DFT results

Cu4OCl2 (I4/mmm), at 3 GPa / GFN1-xTB (tight binding) (remark: doubtful: it relaxed to a cell whose proportions differ from the given one's by over 8%) / volume per atom 14.8 Å3/atom
Sc5N4P (I4/m), +1.5% biaxial strain in the (001) plane / PET-MAD-S 1.6 (machine-learned potential) / strain-induced change in total energy 6.824 meV/atom / mean in-plane stress σ∥ (positive = tensile) 5.506 GPa
zinc-blende aluminum nitride, (111) in-plane biaxial strain of -1% / PW91 / lowest zone-centre optic mode frequency (negative when imaginary) 647.9 cm-1 / direction-averaged optical dielectric constant 4.554 / long-wavelength refractive index n∞ averaged over polarisation directions 2.134 / birefringence Δn (ne − no) 0.011 [experiment: unstrained AlN (P63mc): refractive index = 2.1 (infrared); unstrained AlN (zinc blende, F-43m): electronic permittivity = 4.2]
Pb2SnHfO6 (P4mm) / SCAN (remark: doubtful: it includes the strain energy of another functional's geometry) / formation enthalpy -2.19 eV/atom
hcp niobium / DFT-LDA / crystallographic density Dx 8.758 g/cc / mean distance to the closest neighbouring atom 2.808 Å / unit-cell parameter a 2.808 Å / lattice constant c 5.158 Å / mean distance between the niobium site and the 12 closest atoms 2.927 Å [experiment: Nb (cubic, Im-3m): density = 8.57 g/cm³ (298 K)]
Ga2CS (R3m), +2% [0001] uniaxial strain / MS2 / volume per atom 16.6 Å3/atom
Ni6CSi2 (P-62m) / PET-OMat-S (machine-learned potential) / stiffness matrix element C44 132.5 GPa / νH 0.329 / polycrystalline longitudinal sound velocity 6.573 km s⁻¹ / polycrystalline transverse sound velocity 3.315 km s⁻¹ / θD from the mean sound velocity 511.1 K
ZnSnO3 (zinc metastannate) (R32) / MACE-MPA-0 (machine-learned potential) / K0 157 GPa
PdPtGe (Pm), (010) in-plane biaxial strain of -0.8% / GGA-PBE / unit-cell parameter a 6.688 Å / b-axis length 3.588 Å / lattice constant c 6.726 Å / crystallographic density Dx 13.29 g/cc / mean distance to the closest neighbouring atom 2.531 Å / minimum distance from Pt to its nearest neighbors 2.472 Å
ZnN2O6 (Pa-3), (110) in-plane biaxial strain of -4.5% / RPBE / calculated band gap 3.19 eV
ordered AlP0.25As0.5Sb0.25 (Pmm2), +0.8% [100] uniaxial strain / GGA-PBEsol (remark: without LO-TO splitting) / ω_max(Γ) 412 cm-1
SnGeO4 (P-421m) / r2SCAN meta-GGA / harmonic mean of the directional hole effective masses 1.457 m_0